O at an interstitial site in amorphous In-Ga-Zn oxide (In:Ga:Zn = 1:2:1 at. ratio), at a site where it rests at charge 0 as a peroxide ion, with O bonded to In at 2.14 Å, In at 2.20 Å, and O bonded to Zn at 2.01 Å, Zn at 2.21 Å, In at 2.25 Å, Fermi level at the conduction band minimum, against ½O2 | r²SCAN (remark: a learned potential made the glass; not checked against measurements, and a related check on crystals missed; a single hole may be bound too weakly; one site in one model) | formation energy in charge state -1: 0.17 eV
amorphous gallium zinc oxide (5:1 Ga:Zn) with one O replaced by F, in place of an O atom that had three Ga neighbors at 1.85, 1.86 and 1.96 Å, Fermi level at the bottom of the conduction band, with 1/2 F2 and 1/2 O2 as references | HSE06 (remark: a learned potential made the glass; not checked against measurements; one site in one model; may include the glass's own relaxation) | formation energy in charge state +1: 0.23 eV | formation energy in charge state -1: 0.56 eV
PH2 adsorbed on Ru(0001) | r²SCAN+rVV10//rev-vdW-DF2 (remark: the same calculation in rev-vdW-DF2 missed its lab check) | formation energy with PH3(g) and H2(g) as reference states: -2.48 eV
amorphous indium zinc oxide (1:1 In:Zn) with one O replaced by N, substituting for O that had Zn neighbors at 1.97, 1.98 and 2.02 Å and one In at 2.21 Å, Fermi energy at the conduction band edge, with respect to ½N2 and ½O2 | HSE06 (relaxed in HSE06) (remark: a learned potential made the glass; not checked against measurements, and a related check on crystals missed; one site in one model) | formation energy in charge state +1: 5.29 eV | formation energy in charge state 0: 4.79 eV | formation energy in charge state -1: 4.10 eV